First-principles data

compound	space group	functional	result
C6H10Br2Cl2CuN8	P21/c	r2SCAN+rVV10	3d orbital population per Cu atom (occupied states) 9.4; VBM-referenced center of mass of the occupied Cu 3d partial DOS -2.58 eV; 2p orbital population per C atom (occupied states) 2.6; VBM-referenced center of mass of the occupied C 2p partial DOS -6.33 eV; 2p orbital population per N atom (occupied states) 2.7; VBM-referenced center of mass of the occupied N 2p partial DOS -5.19 eV
LaHfPt	P4/nmm, #129	DFT (r2SCAN)	5d orbital population per Pt atom (occupied states) 8.7; mean energy of the filled platinum 5d states measured from the Fermi level -4.06 eV
C₄H₈Cl₂CuN₂O₄	C2/c, #15	r2SCAN+rVV10	2p orbital population per N atom (occupied states) 2.2; VBM-referenced center of mass of the occupied N 2p partial DOS -7.33 eV; 1s orbital population per H atom (occupied states) 0.5; VBM-referenced center of mass of the occupied H 1s partial DOS -7.21 eV; 3d orbital population per Cu atom (occupied states) 9.3; VBM-referenced center of mass of the occupied Cu 3d partial DOS -1.93 eV
YRu₂Ga₂C	P4/mmm, #123	DFT (r2SCAN)	4d orbital population per Y atom (occupied states) 2.0; mean energy of the filled yttrium 4d states measured from the Fermi level -3.03 eV; 4d orbital population per Ru atom (occupied states) 7.1; mean energy of the filled ruthenium 4d states measured from the Fermi level -3.23 eV; 4s orbital population per Ga atom (occupied states) 1.0; mean energy of the filled gallium 4s states measured from the Fermi level -7.71 eV
YPS₄	I4₁/acd, #142	DFT (r2SCAN)	4d orbital population per Y atom (occupied states) 1.6; 3p orbital population per P atom (occupied states) 2.8; 3p orbital population per S atom (occupied states) 4.6; VBM-referenced center of mass of the occupied S 3p partial DOS -2.29 eV
CrRuRhSi	F4̄3m, #216	DFT (r2SCAN)	3d orbital population per Cr atom (occupied states) 4.9; mean energy of the filled chromium 3d states measured from the Fermi level -2.38 eV; 4d orbital population per Ru atom (occupied states) 7.5; mean energy of the filled ruthenium 4d states measured from the Fermi level -3.27 eV; 4d orbital population per Rh atom (occupied states) 8.3; mean energy of the filled rhodium 4d states measured from the Fermi level -3.79 eV
CsHgF5	Imma	DFT (r2SCAN)	5p orbital population per Cs atom (occupied states) 6.0; mean energy of the filled cesium 5p states measured from the Fermi level -5.42 eV; 5d orbital population per Hg atom (occupied states) 9.1; mean energy of the filled mercury 5d states measured from the Fermi level -6.86 eV; 2p orbital population per F atom (occupied states) 5.6; mean energy of the filled fluorine 2p states measured from the Fermi level -2.93 eV
CeNiRhSi₂	P4/nmm, #129	DFT (r2SCAN)	4d orbital population per Rh atom (occupied states) 8.3; mean energy of the filled rhodium 4d states measured from the Fermi level -3.23 eV; 3p orbital population per Si atom (occupied states) 2.8; mean energy of the filled silicon 3p states measured from the Fermi level -3.48 eV
GaAlSb2	P-4m2	r2SCAN+rVV10	4s orbital population per Ga atom (occupied states) 1.1; VBM-referenced center of mass of the occupied Ga 4s partial DOS -6.86 eV; 4p orbital population per Ga atom (occupied states) 2.0; 3p orbital population per Al atom (occupied states) 1.9; 5s orbital population per Sb atom (occupied states) 1.4; VBM-referenced center of mass of the occupied Sb 5s partial DOS -9.57 eV
Li₂BaMg₂Si₂	R3̄m, #166	DFT (r2SCAN)	5p orbital population per Ba atom (occupied states) 6.0; mean energy of the filled barium 5p states measured from the Fermi level -13.96 eV; 3p orbital population per Si atom (occupied states) 4.4; mean energy of the filled silicon 3p states measured from the Fermi level -1.76 eV
Ba₂CoNpO₆	Fm3̄m, #225	r2SCAN+U	5p orbital population per Ba atom (occupied states) 5.9; VBM-referenced center of mass of the occupied Ba 5p partial DOS -11.24 eV; 3d orbital population per Co atom (occupied states) 7.1; VBM-referenced center of mass of the occupied Co 3d partial DOS -2.55 eV; 6d orbital population per Np atom (occupied states) 1.8; VBM-referenced center of mass of the occupied Np 6d partial DOS -3.58 eV
La₃Cu₂Ga₇	R3̄m, #166	DFT (r2SCAN)	4s orbital population per Ga atom (occupied states) 1.1; mean energy of the filled gallium 4s states measured from the Fermi level -6.35 eV; 4p orbital population per Ga atom (occupied states) 2.1; mean energy of the filled gallium 4p states measured from the Fermi level -3.09 eV
Sn(NH₃)₂F₄	P2₁/c, #14	r2SCAN+rVV10	5s orbital population per Sn atom (occupied states) 0.6; VBM-referenced center of mass of the occupied Sn 5s partial DOS -5.28 eV; 5p orbital population per Sn atom (occupied states) 0.8; VBM-referenced center of mass of the occupied Sn 5p partial DOS -2.63 eV; 2p orbital population per N atom (occupied states) 4.3; VBM-referenced center of mass of the occupied N 2p partial DOS -3.71 eV
FrAs₂	C2/m, #12	r2SCAN+rVV10	4s orbital population per As atom (occupied states) 1.7; VBM-referenced center of mass of the occupied As 4s partial DOS -10.76 eV; 4p orbital population per As atom (occupied states) 3.6; VBM-referenced center of mass of the occupied As 4p partial DOS -3.06 eV
Ca₂BiSbO₆	P2₁/m, #11	DFT (r2SCAN)	6s orbital population per Bi atom (occupied states) 1.7; VBM-referenced center of mass of the occupied Bi 6s partial DOS -8.62 eV; 6p orbital population per Bi atom (occupied states) 1.3; VBM-referenced center of mass of the occupied Bi 6p partial DOS -5.02 eV; 5s orbital population per Sb atom (occupied states) 0.7; VBM-referenced center of mass of the occupied Sb 5s partial DOS -9.23 eV
Rh₅Sn₂Ge	Pbam, #55	DFT (r2SCAN)	4d orbital population per Rh atom (occupied states) 8.4; mean energy of the filled rhodium 4d states measured from the Fermi level -2.55 eV; 5s orbital population per Sn atom (occupied states) 1.3; mean energy of the filled tin 5s states measured from the Fermi level -8.59 eV; 5p orbital population per Sn atom (occupied states) 2.4; mean energy of the filled tin 5p states measured from the Fermi level -4.41 eV